Simulation summary

formula, space group, functional, result
PBr3, Pnma, r2SCAN + SOC, valence-band spin splitting 0.00 meV; valence-band spin-splitting coefficient α 0.00 eV Å; spin-orbit-induced spin splitting in the conduction band 0.00 meV; linear spin-splitting coefficient of the conduction band 0.00 eV Å
La2Pt3Ga5, Ibam, r2SCAN, density of electronic states at εF 0.50 per eV per atom